Calculated properties

At the DFT (PBE) level, a 2D sheet of NiCoO4 (uniaxial strain ε_xx = +1%, x ∥ shortest lattice vector) shows a total magnetic moment per atom of 0.17 Bohr magnetons per atom.
At the DFT (PBE) level, Zn2Cu5Ni4Lu (#127) shows a total magnetic moment per atom of 0.00 Bohr magnetons per atom.
According to HSE06 hybrid DFT, a 2D sheet of CoCr3S4Br4 (uniaxial strain ε_xx = +1.2%, x ∥ shortest lattice vector) has a total magnetic moment per atom of 0.75 Bohr magnetons per atom.
According to PBE+U, ScSbCo2O6 (#146) has a total magnetic moment per atom of 0.00 Bohr magnetons per atom.